Simulation summary

Calculations on GdBiO2Br2 (P4mm) with r2SCAN+rVV10 yield an energy separation to the next valence band of the same spin of 0.00 eV. With r2SCAN meta-GGA, we obtain for Ho2HfS5 (Pnma) (remark: 4f levels left out) a calculated band-gap energy of 1.55 eV. With r2SCAN+rVV10, we obtain for Y8SnGe3Te4 (R-3m) a CIE 1976 lightness of 67, a CIELAB a* of 1, a CIE 1976 b* coordinate of 3 and a C*ab of 3. Calculations on C10H10Br4MnN2 (C2/c) with r2SCAN+rVV10 yield a total magnetic moment per atom of 0.00 μB/atom. With r2SCAN meta-GGA, we obtain for BaCu2F8 (C2) a DOS effective mass md* of the conduction band of 17 m_e, a NC (300 K) of 1.7e+21 cm⁻³, an energy offset of the second conduction band from the first of 0.01 eV, a hole effective mass of 11 m_e, a valence band DOS mass of 25 m_e and an effective density of states at the valence band edge at 300 K of 3.2e+21 cm⁻³. Calculations on Sc3Au2Al (P4/mmm) with r2SCAN meta-GGA yield a formation energy per atom of -0.73 eV per atom. Calculations on RbBiCuCl6 (C2) with r2SCAN+rVV10 yield a formation energy relative to the convex hull of 53 meV atom⁻¹, a crystal binding energy relative to isolated atoms of 3.02 eV per atom, a mass density of 3.45 g/cm^3 and a formation energy with SOC of -1.262 eV per atom. With HSE06 hybrid DFT, we obtain for CuInZrS3 (P2_1/m) a calculated band-gap energy of 1.04 eV. Calculations on Cs2LiCaCl5 (Cmc21) with HSE06 hybrid DFT yield a calculated smallest valence-to-conduction band separation at the same k-point of 6.45 eV and a calculated band gap with SOC of 6.43 eV. With r2SCAN meta-GGA, we obtain for Sc3MgPd12 (P4/mmm) a mean Bader charge on scandium atoms of 1.66 e, a mean Bader charge on magnesium atoms of 1.61 e and a mean Bader charge on palladium atoms of -0.55 e. Calculations on WRuZn (P4/nmm) with r2SCAN meta-GGA yield an incompressibility of 227 GPa. Calculations on HoAsSe (Pnma) with r2SCAN meta-GGA yield a 400–700 nm absorption cross section per volume of a sphere in water in the small-particle limit of 14 μm²/μm³ and a 700–1350 nm absorption cross section per volume of a sphere in water in the small-particle limit of 3.2 μm²/μm³.